Calculated properties

We ran transition-state theory on rev-vdW-DF2//r2SCAN+rVV10 on the reaction Ru(tmm)(CO)3 → Ru(tmm)(CO)2* + CO (Ru(tmm)(CO)3 = tricarbonyl(trimethylenemethane)ruthenium) at a full inhibitor layer of 1,3-dimethylimidazol-2-ylidene (bound by IMe + H* → C5H9N2*; 0.7 per nm²) on methylated amorphous SiO2 (a model of SiOCH), with 2.8 Si-CH3 and 1.4 OH per nm² (1.45 nm² cell, gas at 10 Pa) (remark: not checked against measurements; one patch of a glass that a learned potential made; the slab may have a lower form; with estimated vibrations) and found that its Arrhenius activation energy of the gaseous product's desorption step, 250 °C is 0.15 eV and its 250 °C desorption rate constant of the gaseous product, as log10(k/s⁻¹) is 12.5.

When the reaction [C4H11N]* + MoO2Cl2 → [C4H11N]·MoO2Cl2 at a full inhibitor layer of butylamine (bound by BuNH2 → C4H11N*; 1.7 per nm²) on amorphous Si3N4, surface groups: 4.3 NH2/nm² + 4.3 NH/nm² (1.16 nm² cell, gas at 10 Pa) is calculated with transition-state theory on HSE06-D3(BJ)//r2SCAN+rVV10 (remark: not checked against measurements; its edge-sharing tetrahedra may be unusually reactive; one patch of a glass that a learned potential made; the slab has a lower form; with estimated vibrations), the Arrhenius activation energy of the gaseous product's desorption step, 400 °C is 1.28 eV and the 400 °C desorption rate constant of the gaseous product, as log10(k/s⁻¹) is 9.0.